crystal & space group & system & functional & remark & result \\
\hline
α-cristobalite SiO2(101) with 4.9 OCH3 per nm² & - & surface O atom (bonded to H and Si; donating an H bond to N; 0.8 Å below the adsorbate-free surface's top heavy atom) beside reacted aniline (split into C7H9N (with CH3 from the slab, with no bond to the surface) and H (on O)), coverage 0.61 per nm² & HSE06 ΔSCF on r2SCAN+rVV10 geometries & its lab check passed, but had no case like this; other products may be lower & BE(O 1s) relative to E_vac of the surface prior to adsorption (single-line experimental calibration) 536.27 eV; ΔBE(O 1s) vs. the substrate peak -0.53 eV \\
clean MgO(100) slab & - & N atom (bonded to 2 C and Zr, and to Mg of the surface; N-C 1.46 Å, N-Zr 2.17 Å, N-surface Mg 2.29 Å; one of 2 alike) of intact adsorbed Zr(NMe2)4, θ = 0.71 nm⁻² & HSE06 ΔSCF on r2SCAN+rVV10 geometries & its lab check passed, but had no case like this & BE(N 1s) relative to E_vac of the surface prior to adsorption (single-line experimental calibration) 402.36 eV \\
gaseous Ir(acac)(chd) & - & name: (acetylacetonato)(1,3-cyclohexadiene)iridium & binary-encounter-Bethe (BEB) theory on G0W0 levels//ωB97X-D3(BJ) & not checked against measurements & total electron-impact ionization cross section Q_ion(50 eV) 38.8 Å²; total electron-impact ionization cross section Q_ion(70 eV) 40.8 Å²; total electron-impact ionization cross section Q_ion(100 eV) 39.6 Å²; total electron-impact ionization cross section Q_ion(200 eV) 31.5 Å²; total electron-impact ionization cross section Q_ion(500 eV) 18.5 Å²; total electron-impact ionization cross section Q_ion(1000 eV) 11.2 Å² \\
reaction 1/2 [ScCl3]2(g) + SiCl4(g) + 7/2 H2(g) → ScSi(s) + 7 HCl(g) & - & - & optB88-vdW//rev-vdW-DF2 & this method missed its lab check, putting depositions too far uphill & electronic energy of reaction 6.98 eV; ΔG at 200 °C with each gas at 1 bar 5.58 eV; ΔG at 300 °C with each gas at 1 bar 5.29 eV; ΔG at 400 °C with each gas at 1 bar 5.01 eV \\
monoclinic HfO₂ & P2₁/c & V_{O}–Nb_{Hf}, charge -1, spin 1, on the O site with 4 Hf at a mean 2.20 Å, about C1 symmetry, nucleus: O with 2 Hf at 2.00 to 2.07 Å and 1 Nb at 2.14 Å, 2.14 Å from the atom with the most spin & HSE06 & - & ¹⁷O HFC principal value A_ii (lowest in magnitude) -1.47 MHz; ¹⁷O HFC principal value A_ii (second largest in magnitude) 3.01 MHz; ¹⁷O principal hyperfine coupling constant (largest in magnitude) 5.55 MHz; core correction A_1c to the ¹⁷O Fermi-contact hyperfine coupling 1.54 MHz \\
elementary step SiHBr* + * → SiH* + Br* on Mo₅Si₃(110) with Si termination & - & - & harmonic transition-state theory on r2SCAN+rVV10//rev-vdW-DF2 & the same calculation in rev-vdW-DF2 missed its lab check on barriers & decadic logarithm of the forward rate coefficient in s⁻¹ at 200 °C 6.5; decadic logarithm of the forward rate coefficient in s⁻¹ at 300 °C 7.5; decadic logarithm of the forward rate coefficient in s⁻¹ at 400 °C 8.3; log10 of the reverse reaction rate per site in s⁻¹ at unit coverages and 300 °C 2.9 \\
Th in fcc Ir: grain-boundary diffusion, Σ9 (114)[11̄0] symmetric tilt & - & - & RPBE & the same calculation in r2SCAN missed its lab check & E_a along [11̄0], with any defect formation energy included 1.90 eV; E_a along [221̄], with any defect formation energy included 4.54 eV; minimum activation energy over directions, referenced to bulk diffusion -0.96 eV; minimum Q_gb plus segregation energy, relative to lattice diffusion -4.20 eV \\
HfO2/SiO2 on Si0.5Ge0.5(001) strained to Si & - & Si atom (bonded to 3 O at 1.61 to 1.66 Å and 1 Si at 2.50 Å; 1.2 Å from the defect's centre; 2.5 Å into the amorphous SiO2 from the Si0.5Ge0.5/SiO2 interface at the channel's upper face) at an O vacancy (charge 0; 2.3 Å into the amorphous SiO2 from the Si0.5Ge0.5/SiO2 interface at the channel's upper face) in a stack & HSE06 & one small model of the interface; the alloy is an ordered stand-in & silicon partial atomic charge (IAO scheme, ground state) 1.39 e \\
atomic H adsorbed on Ru(0001) precovered with 11.8 H per nm² & - & 1.02 nm² cell & optB88-vdW//rev-vdW-DF2 & the same calculation in rev-vdW-DF2 missed its lab check on clean surfaces & ΔE_f (vs. H₂(g)) -0.46 eV; adsorption energy difference from the bare surface (positive if weaker) 0.10 eV \\
β-Si₃N₄ & - & C_{N}–Al_{Si}, energetically preferred configuration in each charge state & HSE06 & the supercell may bias an open shell's anisotropy; not checked against measurements & strain derivative of the defect formation energy, dE_f/dε, for biaxial tension in the (001) plane, q = +1, E_F at the VBM -310 meV/%; lowest slope of formation energy vs. tensile strain among defect orientations, uniaxial stress along [100], charge +1, Fermi level at the valence band maximum -133 meV/%; maximum strain derivative of the defect formation energy over orientations, uniaxial tension along [100], charge state +1, Fermi level at the VBM -51 meV/% \\
BH₂(ads) on Rh(111) with an initial acetylacetonate coverage of 1.9 per nm² & - & 1.57 nm² cell, acac: acetylacetonate & optB88-vdW//rev-vdW-DF2 & the same calculation in rev-vdW-DF2 missed its lab check on clean surfaces & formation energy referenced to gas-phase BH₃ and H₂ -2.06 eV \\
surface reaction SiHCl₃* → SiHCl₂* + Cl* on silicon-terminated Mo₃Si(110) precovered with 3.7 PF₃/nm² & - & A = 1.35 nm² & r2SCAN+rVV10//rev-vdW-DF2 & the same calculation in rev-vdW-DF2 missed its lab check on clean surfaces' barriers; a lower path, on which other bonds change too, may exist; any barrier to entering the layer is left out & saddle-point energy with respect to the gaseous reactant 0.15 eV \\
a Ge dangling bond (backed by three Ge) with added F near the interface of nitrided GeO2 on Ge(001) & - & 0.9 Å into the Ge from interface 2 & r2SCAN & one site in one model; a metastable level in HSE06; a lower structure may be missing; the defect moves or rebonds away from this site; the same calculation in HSE06 missed its lab check & ε(-1/-2) − E_VBM, Ge 0.25 eV \\
elementary step Mo((CH₃)₃CN)2(N(CH₃)₂)2(ads) → Mo((CH₃)₃CN)2(CH₃NCH₂)(N(CH₃)₂)(ads) + H(ads) on CN-precovered Mo(110) (4.6 CN nm⁻²) & - & A = 1.75 nm² & rev-vdW-DF2 & this method missed its lab check on clean surfaces' barriers; the layer rearranges into a higher form than its reference, and a lower one may exist; the surface itself rearranges & reverse reaction barrier with respect to separately adsorbed products 1.04 eV \\
single As impurity on a subsurface Ni site 3.4 Å deep in ferromagnetic Ni(100) & - & - & rev-vdW-DF2 & - & vertical position of As above the clean surface's outermost atoms -3.44 Å; off-centre displacement of the arsenic atom 0.01 Å; distance between As and the closest Ni atom 2.48 Å; Bader effective charge of As -0.03 e; change in the slab's total magnetization -2.5 μ_B; maximum relaxation distance of any host atom 0.05 Å \\
α-Al2O3 & R-3c & Zr on Al's site next to interstitial H, charge -1, spin 1/2, about C1 symmetry, nucleus: Zr with 1 H at 1.77 Å and 6 O at 2.07 to 2.22 Å, part of the defect and with the most spin & r2SCAN on HSE06 geometries & - & net unpaired spin inside the atomic Voronoi polyhedron 0.649 electrons \\